Compound  Space group  Case  Method  Remark  Result
the reaction cyclo[CH2CH2CH2CHCH]* → cyclo[CH2CH2CHCHCH]* + H* on Hf/N-terminated HfN(100)  -  -  r2SCAN+rVV10//rev-vdW-DF2  the same calculation in rev-vdW-DF2 missed its lab check  activation barrier relative to the adsorbed reactant 0.90 eV; E_TS − E(gas-phase reactant) -0.71 eV
monoclinic HfO2  P21/c  interstitial W, net spin 1 μB at charge -1 and 0 μB at charge -2  r2SCAN  such values missed their lab check  E_rel (q = -1, from the q = -2 geometry) 0.77 eV; HR factor, q = -1, starting at the q = -2 geometry 33; effective phonon energy ħΩ in charge state -1, along the -1/-2 configuration coordinate 16 meV; E_rel (q = -2, from the q = -1 geometry) 0.82 eV; HR factor, q = -2, starting at the q = -1 geometry 36; effective phonon energy ħΩ in charge state -2, along the -1/-2 configuration coordinate 17 meV
amorphous SiO₂ surface with 4.1 OH groups per square nanometer  -  reaction O-H* + O-Ta(OEt)4* → (O)2Ta(OEt)3* + EtOH (later ligand exchange; following O-H* + Ta(OEt)5 → O-Ta(OEt)4* + EtOH; the grafted Ta is bonded to one O and one OH of the surface), 1.45 nm² cell  HSE06-D3(BJ)//r2SCAN+rVV10 with a ωB97M-V cluster correction  r2SCAN+rVV10 missed its lab check on barriers; one patch of a glass that a learned potential made  E_a 0.44 eV; backward activation energy from the adsorbed product complex 0.69 eV; overall barrier for reaction and desorption, taken as the largest uphill energy difference from any earlier to any later state 1.00 eV
Rh  Fm-3m, cubic  Ru_Rh-O_i pair, 108-site supercell  r2SCAN  -  Ru–O interatomic distance (most energetically favourable geometry identified) 1.91 Å
a 5-atom Zn cluster on bare TiN(100)  -  unreacted with the surface  r2SCAN+rVV10  this method missed its lab check; a larger cell may hold a lower, longer shape  flat-lying to heaped or upright conversion energy 0.09 eV
an O vacancy near the interface of Al2O3 on Ga-terminated GaAs(001)  -  0.1 Å into the amorphous Al2O3 from interface 1, the upper cation-terminated (001) face of GaAs against Al2O3  HSE06  one site in one model; one charge is only metastable; the glass itself may hold the carrier; includes a wider rearrangement of the stack; a lower structure may be missing; this method missed its lab check  trap energy E_T − E_V for the +2/+1 transition, with respect to the GaAs valence band 1.61 eV
amorphous In-Ga-Zn oxide (In:Ga:Zn = 2:3:1)  -  O atom (neighbours Ga at 1.86 Å (which has 4 O), Zn at 2.15 Å (5 O), In at 2.19 Å (5 O), In at 2.23 Å (6 O); 3.33 Å from the defect) at an O vacancy (charge 0; the missing O was bonded to 2 In and 2 Ga; nearest metals Ga at 1.7 Å, In at 1.9 Å, Ga at 2.6 Å, In at 2.7 Å and Ga at 3.6 Å)  HSE06 ΔSCF on r2SCAN geometries  not checked against measurements; a learned potential made the glass  O 1s binding energy relative to the average for oxygen in the defect-free film -0.61 eV
Ti  P6₃/mmc, hexagonal  vacancy-mediated migration of Os, on Ti's site, paired with a vacancy of Ti  r2SCAN  -  μ(Os) in the lowest-energy state 0 μB; relaxation volume in the lowest-energy state -13.0 Å^3; shortest Os–Ti interatomic distance in the most stable configuration 2.62 Å
the reaction Ni(CH2CHCH)* → Ni* + CH2CHCH* on Ni-terminated δ-Ni2Si(100) (axes b < a < c) precovered with 8.6 SiCl per nm²  -  1.05 nm² cell  r2SCAN+rVV10//rev-vdW-DF2  the same calculation in rev-vdW-DF2 missed its lab check on clean surfaces' barriers; the layer has a lower arrangement that the search missed; the barrier may be far too high, as the path may not begin at the reactant's lowest pose; the saddle has no imaginary mode on a rigid slab; the layer rearranges into a higher form than its reference, and a lower one may exist  ΔE_a,app (covered − clean), with gas-phase reference states 3.35 eV
(110) facet of CuCl  -  reaction Cu(CO)* + Cl* → Cu vacancy + CuCl(CO)(g) at a top Cu atom (originally bonded to 3 Cl), 1.60 nm² cell  RPBE//r2SCAN+rVV10  not checked against measurements; the whole slab distorted, so it may not be the real surface  desorption energy (E_des) of the etch product 0.30 eV
reaction Ni(CH2CHCH2)(Cp)* → Ni(Cp)* + CH2CHCH2* on Al/Ni-terminated NiAl(110) precovered with 10.7 H per nm²  -  0.94 nm² cell  RPBE//rev-vdW-DF2  DFT didn't follow the whole path; the reactant is unbound in this method, so this means little  activation barrier relative to the adsorbed reactant 1.04 eV
intact Si-O bond near the interface of HfO₂/SiO₂ on Si-strained Si₀.₇₅Ge₀.₂₅(001)  -  1.7 Å into the amorphous SiO2 from interface 1, the upper (001) face of Si0.75Ge0.25 against SiO2, total charge 0, reaction: among the atoms of Si-O + H2, a step that breaks Hf-H and H-H and forms O-H and Si-H  HSE06 + transition-state theory with a kT/h prefactor  one path at one site in one model; a more direct path may be much lower; not checked against measurements  log10 of the forward rate constant (s⁻¹) from the ZPE-corrected barrier at 125 °C -24.4; log10 of the forward rate constant (s⁻¹) from the ZPE-corrected barrier at 400 °C -8.9; log10(k_reverse [s⁻¹]) at 125 °C, incl. ZPE 2.3; log10(k_reverse [s⁻¹]) at 400 °C, incl. ZPE 6.9
F_N centre near the interface of Al₂O₃-capped GaN(0001)  -  0.4 Å into the GaN from interface 1, the Ga face, (0001), of GaN against Al2O3  r2SCAN  one site in one model; one charge is only metastable; includes a wider rearrangement of the stack; the same calculation in HSE06 missed its lab check  trap energy E_T − E_V for the 0/-1 transition, with respect to the GaN valence band 2.98 eV; trap energy E_T − E_V for the 0/-2 transition, with respect to the GaN valence band 2.70 eV; trap energy E_T − E_V for the -1/-2 transition, with respect to the GaN valence band 2.43 eV
H at the Σ3 (112)[1-10] symmetric tilt grain boundary in fcc Al  -  interstitial, 1.28 solute atoms per nm²  LAK + Landauer transport  the same calculation in r2SCAN missed its lab check on pure metals' clean boundaries; the solute changed the boundary's structure; may not be converged  ΔRA relative to the clean boundary 0.011 fΩ m²; specific resistance 0.361 fΩ m²; average probability of electron reflection 33.4 %; areal Landauer conductance 0.9250 ×10¹⁵ S/m²
diamond cubic Si  -  pair made of a substitutional S impurity and a substitutional Te impurity (S_Si–Te_Si), charge +1, spin 1/2, about Cs symmetry, nucleus: Si with 4 Si at 2.35 to 2.37 Å, 3.75 Å from the atom with the most spin, mean of 2 alike  DD-PBE0 on HSE06 geometries  probably depends on the cell's size; sensitive to the k-mesh; the isotropic part lacks core polarization  isotropic part of the ²⁹Si hyperfine tensor -16.6 MHz; anisotropic part b of the silicon-29 hyperfine interaction (where A∥ = a + 2b) -0.77 MHz
cassiterite (O₂Sn)  -  Co replacing Sn (Co_Sn), neutral, 1 unpaired electron, 1e20 defects/cm³, averaged over directions  HSE06 (partly with r2SCAN force constants) + T-matrix and Boltzmann transport  the same calculation in r2SCAN missed its lab check; leaves out scattering by the defect's spin or reorientation  lattice contribution to the thermal conductivity at 200 K 62.6 W/mK; lattice contribution to the thermal conductivity at 400 K 29.5 W/mK; lattice contribution to the thermal conductivity at 600 K 19.3 W/mK
amorphous phase of In-Ga-Zn-O with 2:1:1 cation stoichiometry  -  O atom (bonded to 2 Ga and 2 Zn; 2.90 Å from the defect) at an O vacancy holding one H (charge -1; as H on metal; the missing O was bonded to 1 Ga and 2 Zn; nearest metals Zn at 1.6 Å, Ga at 1.6 Å, Zn at 2.6 Å, Zn at 2.7 Å and Zn at 3.4 Å)  HSE06 on r2SCAN geometries  such values missed their lab check; a learned potential made the glass; it may ionize in a larger cell; metals trap two of the electrons, and in HSE06 such forms are almost never as stable as charge +1  ¹⁷O quadrupole coupling C_Q (eQV_zz/h) -2.29 MHz
the reaction AlH(CH3)2I* → Al(CH3)2I* + H* on Al/Cu-terminated θ-CuAl2(101)  -  -  optB88-vdW//rev-vdW-DF2  the same calculation in rev-vdW-DF2 missed its lab check; a bond is so stretched that an adsorbate may be little more than its pieces; the barrier may be far too high, as the path may not begin at the reactant's lowest pose; the path may not begin at the reactant's pose; no saddle was found on the path  forward barrier on the proposed reaction coordinate, measured from the adsorbed reactant 0.29 eV
In₂O₃ in the amorphous phase  -  O atom (neighbours In at 2.03 Å (which has 5 O), In at 2.07 Å (6 O), In at 2.17 Å (6 O)), defect-free, quenched sample 7, 1 eV broadening, energy scale calibrated to ZnO's measured peak  LAK with a full core hole on r2SCAN geometries  not checked against measurements; a learned potential made the glass  O K-edge σ_abs at peak 1 of 3 0.91 Mb; O K-edge XANES peak height (absolute cross section, 2nd of 3 peaks) 0.72 Mb; peak absorption cross section σ_peak at the oxygen K edge (3rd peak out of 3) 0.51 Mb
Pt segregant at the O-terminated Rh(111)/SiO₂(0001) coincidence interface (SiO₂ as α-quartz)  -  substituting for Rh 1.1 Å from the interface plane, one solute atom per 0.81 nm², matched at 13:4 surface cells, rotated by 13.9°, SiO2 strained by -1.5% and -1.5%  r2SCAN  not checked against measurements; an idealized interface, with no sites tried inside the SiO2  energy change on moving the solute from a substitutional site in bulk Rh to the segregation site 0.02 eV
iPrOH adsorbed on fluorinated wurtzite ZnO(10-10), with 11.9 F per nm²  -  coverage 0.75 per nm², intact  rev-vdW-DF2//r2SCAN+rVV10  not checked against measurements; the surface is metastable, as it has a lower form; a bond of the surface opens  binding energy to the surface (negative if bound) -1.12 eV
Al₂Au  Fm-3m, cubic  Nb replacing Al (Nb_Al)  PBEsol on r2SCAN geometries  not checked against measurements  Nb impurity formation energy, referenced to bulk Nb and bulk Al 1.81 eV
anatase TiO₂ co-doped with 1 La and 1 P on Ti sites per 16 formula units  -  lowest arrangement found, stress-free, space group P1, the ideal anatase cell's axes a ≤ b  LDA  not checked against measurements  lattice constant a 3.707 Å; cell length b 3.820 Å; length of lattice vector c 9.737 Å; formula unit volume V_fu 34.47 Å^3; maximum angular distortion of the unit cell from 90° 0.2 °
bare (110) face of In₀.₅Ga₀.₅As  -  C atom (bonded to H, N and C; one of 2 alike) of intact adsorbed pyridine, coverage 0.69 per nm²  PBEsol ΔSCF on r2SCAN+rVV10 geometries  its lab check passed, but had no case like this; the alloy is an ordered stand-in; less sure, as electrons probably drifted into a level that the hole pulls down  C 1s binding energy (referenced to the vacuum level of the adsorbate-free surface, calibrated to one measured line) 290.84 eV
a-In-Zn-O (cation ratio In:Zn = 1:5)  -  O atom (neighbours Zn at 2.07 Å (which has 3 O), Zn at 2.11 Å (5 O), Zn at 2.11 Å (4 O), Zn at 2.14 Å (4 O), In at 2.24 Å (6 O); 2.58 Å from the defect) at an O vacancy (charge 0; the missing O was bonded to 4 Zn; nearest metals Zn at 1.7 Å, Zn at 1.7 Å, Zn at 1.8 Å, Zn at 2.4 Å and Zn at 3.2 Å)  LAK with a full core hole on r2SCAN geometries  such values missed their lab check; a learned potential made the glass  O K-edge absorption onset shift relative to the same atom without the defect -0.32 eV; ΔE_centroid (O K-edge XAS, relative to the same atom without the defect) -0.24 eV
rhombohedral Bi₂Te₃  R-3m, rhombohedral  Co replacing Bi (Co_Bi)  r2SCAN+rVV10  -  Bader charge of the Co atom in charge state -1 0.66 e; Bader charge of the Co atom in charge state -2 0.41 e
CHC* + O* -> C2* + OH* on Ir (100)  -  -  optB88-vdW//rev-vdW-DF2  the same calculation in rev-vdW-DF2 missed its lab check  activation energy E_a (reference: reactants adsorbed separately) 1.27 eV
amorphous SrTiO3  -  reaction Sr-O + HF → Sr-F + H-O of one molecule with one Sr-O bond, at one 2.65 Å bond picked as typical, with the attacked Sr bonded to 7 O, and the leaving O to 1 Ti and 3 Sr at angles of 101°, 116° and 125° to the bond  r2SCAN on r2SCAN+rVV10 geometries  the same calculation in r2SCAN+rVV10 missed its lab check on reaction energies; a learned potential made the glass; other bonds change too; the search is unsure in glasses with a metal; the molecule falls apart with no barrier  energy change on reaction, starting from the free gas and the gas-free glass (negative when favoured) -0.89 eV
cubic zinc-blende AlN with 12.5% of the cations substituted by Li and 25% by Hf  -  stress-free, one quasi-random Al30Hf12Li6N48 cell  LDA  not checked against measurements  energy referenced to the wurtzite polymorph 153.7 meV per formula unit
W_i in a-SiCN:H ([H] = 39 at.%)  -  charge +3, Fermi level at mid-gap, mean over cells' lowest sites  r2SCAN+rVV10 on r2SCAN geometries  not checked against measurements; the glass is a bond-switching model; the glass settled further in some cells  insertion energy relative to bulk W 8.50 eV; solution energy relative to an isolated W atom 0.15 eV
α-Al₂O₃  -  pair made of C replacing O and F replacing O (C_O–F_O), charge +1, spin 1, about C1 symmetry  HSE06  the ground state is unsure  total net spin on aluminum atoms 0.21 electrons; total net spin on carbon atoms 1.42 electrons; total net spin on fluorine atoms 0.00 electrons; total net spin on oxygen atoms 0.37 electrons
reaction Ru(CH2CHCHCH2)(PhEt)* → Ru(cyclo[C(CH2CH2)CHCHCHCHCH])(CH2CHCHCH2)* + H* on Ru(10-15) precovered with 1.2 PhEt per nm²  -  1.69 nm² cell, PhEt: ethylbenzene  rev-vdW-DF2  the barrier may be too high, as the path starts above the reactants' lowest state  r(C···H) of the scissile bond in the transition structure 1.55 Å; magnitude of the imaginary vibrational wavenumber at the saddle point, slab kept rigid 1048 cm-1; net adsorbate charge at the transition state from Bader analysis -1.00 e; ZPE(TS) − ZPE(reactant state) -0.12 eV